Computed values

compound & symmetry & case & functional & remark & result \\
\hline
cubic Os$_{2}$CsO$_{6}$ & Fd-3m, no. 227 & under 6 GPa pressure & DFT (PBEsol) & - & average volume per atom 13.9 Å^3/atom \\
rhombohedral FeBi$_{2}$ScO$_{6}$ & R3, no. 146 & +2.25% biaxial strain parallel to (0001) & DFT (PBEsol) & not the ground state & a-axis length 5.768 angstrom; unit cell dimension c 13.84 angstrom; density 7.683 g/cm^3; mean distance to the closest neighbouring atom 2.067 angstrom; shortest center-to-vertex distance in the O coordination polyhedron 1.968 angstrom; largest O–ligand distance in the first coordination shell 2.565 angstrom \\
orthorhombic Hg$_{2}$PbSeTe$_{2}$ & Imm2, no. 44 & - & DFT (PBEsol) & - & calculated minimum vertical band gap 0.470 eV \\
GaAlSb2 & Pmc21 & - & DFT (PBEsol) & - & average volume per atom 28.9 Å^3/atom \\